Q: What does r²SCAN give for ordered Mg₀.₂₅Hg₀.₂₅Zn₀.₅Se in Cm, #8?
A: The lattice parameter along the a axis is 15.43 Å, the b is 4.133 Å and the unit-cell parameter c is 7.128 Å.

Q: What does LDA give for Hf3ZrPd2 in P4mm?
A: The density of states within about 0.4 eV of the Fermi energy is 0.690 states/eV per atom.